crystal & symmetry & case & method & remark & result \\
\hline
Ru-Pt-Cu-Ni compound Ru$_{6}$Pt$_{6}$CuNi$_{3}$ & #42 & - & PBEsol & - & formation energy per atom 0.1 eV/atom \\
In-Co-Ni-Bi compound In$_{2}$CoNiBi$_{2}$ & #160 & - & BEEF-vdW & - & D(E) averaged from about 0.2 eV below to about 0.2 eV above E$_{F}$ 0.581 states/eV per atom \\
SiTe$_{3}$Y & #162 & - & r2SCAN+D3(BJ) & - & V/N 33 Å³ per atom \\
Sn$_{3}$P$_{4}$ (tin phosphide) & #215 & +1.6% biaxial strain parallel to (111) & HSE06 & - & computed E$_{g}$^dir 1.467 eV; median photon energy of the optical transitions 4.458 eV; energy relative to the unstrained structure 4.436 meV per atom; mean in-plane stress (negative in compression) 1.749 GPa \\
La-Pd-Au-In compound La$_{12}$PdAuIn$_{4}$ & #189 & -0.75% biaxial strain parallel to (0001) & r2SCAN+SOC & - & D(E) averaged from about 0.4 eV below to about 0.4 eV above E$_{F}$ 1.165 states/eV per atom \\
Mn-Ru-Fe-Al compound MnRuFeAl & #216 & - & optPBE-vdW & not the ground state & V/N 13 Å³ per atom \\
SeS2 & P63/mmc & - & HSE06+D3(BJ) & doubtful: it includes the strain energy of another functional's geometry & formation energy per atom 0.6 eV/atom \\
Na$_{2}$SeO$_{4}$ (sodium selenate) & #63 & -0.75% [010] uniaxial strain & GLLB-SC & - & computed E$_{g}$^dir 7.016 eV \\
Mg-Ta-Co compound MgTaCo$_{2}$ & #225 & - & PET-OMat-S (machine-learned potential) & - & V/N 14 Å³ per atom \\
I2Br & C2 & - & evGW0@r2SCAN & doubtful: the step to a band edge, which was taken from another method's bands, may not hold here & computed E$_{gap}$ 2.8 eV \\
Al$_{3}$As$_{4}$In$_{2}$P & #44 & +3% (001) biaxial strain, out-of-plane dimension fixed & MACE-MPA-0+D3(BJ) (machine-learned potential) & - & energy relative to the unstrained structure 20.83 meV per atom; mean in-plane stress (negative in compression) 4.262 GPa \\
Cd$_{3}$Hg$_{3}$SSe$_{5}$ & #156 & - & PET-MAD-S 1.6 (machine-learned potential) & - & incompressibility 49 GPa \\